1. Gd2O5Zr (Cmcm), temperature: 300, mass of: Gd, mass: 55.9: Boltzmann equation in r²SCAN, with Gd's mass set to 55.9 mean relative phonon linewidth at room temperature (BTE, r2SCAN, one element's mass changed) 1.89 %, relative coherence contribution to the lattice thermal conductivity at room temperature (BTE, r2SCAN, one element's mass changed) 5.21 %, Γ_4ph/Γ_total of heat-carrying phonons at room temperature (r2SCAN, BTE, mass of one element changed) 6.8 %, Λ50 at room temperature (phonon BTE, r2SCAN, mass of one element changed) 44.8 nm
2. Nb3N2 (R-3c), temperature: 300, mass of: N, mass: 35.0: Boltzmann equation in r²SCAN, with N's mass set to 35 mean relative phonon linewidth at room temperature (BTE, r2SCAN, one element's mass changed) 0.32 %, relative coherence contribution to the lattice thermal conductivity at room temperature (BTE, r2SCAN, one element's mass changed) 0.50 %, Γ_4ph/Γ_total of heat-carrying phonons at room temperature (r2SCAN, BTE, mass of one element changed) 2.1 %, Λ50 at room temperature (phonon BTE, r2SCAN, mass of one element changed) 93.2 nm